DFT results

compound, case, method, remark, result
the reactant complex of the gas-phase reaction Hf(CH3)2Cp2 + HOSiH2OSiH2OH → Hf(OSiH2OSiH2OH)(CH3)Cp2 + CH4, singlet; path: proton relay through the neighboring OH; second reactant: a molecular model of a pair of neighbouring silanols; surface modeled: silica, ωB97X-D3(BJ), -, entropy at 298 K and 1 bar relative to the separated reactants -179.4 J/(mol K); total Hirshfeld charge on the first reactant's atoms 0.07 e
Co(0001) (clean surface), "reaction Ru(tmm)(CO)3 → C7H5O3Ru* + H* (by C-H scission; Ru(tmm)(CO)3 = tricarbonyl(trimethylenemethane)ruthenium), 0.84 nm² periodic slab model", rev-vdW-DF2//r2SCAN+rVV10, not checked against measurements, reaction energy (from the separated reactants to the adsorbed products) -2.62 eV